Simulation summary

NiRh₄Mo₃ (space group No. 35) | r2SCAN meta-GGA | computed band gap 0.0 eV
SnSrF₆ (space group No. 166) | HSE06 hybrid DFT | computed band gap 7.1 eV
ZnCu₂GeSTe₃ (space group No. 8), (001) biaxial strain, ε = -2.4% | HSE06 hybrid DFT (remark: doubtful) | computed band gap 0.5 eV
CH7N7O4 (space group Pc), at 4.5 GPa | r²SCAN+D3(BJ) | computed band gap 1.9 eV
Al₄CuIr₂ (space group No. 166) | SCAN | computed band gap 0.0 eV
RuZr₂Ge₂ (space group No. 127), ε_[110] = -1%, uniaxial | HSEsol | computed band gap 0.0 eV
AuNCO (space group No. 63) | optB86b-vdW+U | computed band gap 1.2 eV
Ru₄WTi₅ (space group No. 123), under an applied pressure of 2 GPa | r2SCAN meta-GGA | computed band gap 0.0 eV
C₇H₈N₄Te (space group No. 4), -3% (010) biaxial strain, out-of-plane dimension fixed | HISS | computed band gap 2.6 eV
NS₃F (space group No. 7) | SOGGA11 | computed band gap 2.3 eV
AlB₂N₂Sb (space group No. 44), cell parameters taken from AlB₂N₂As | HSE06 hybrid DFT | computed band gap 0.0 eV
ZnCdMgS₃ (space group No. 186) | SCAN+rVV10 | computed band gap 2.3 eV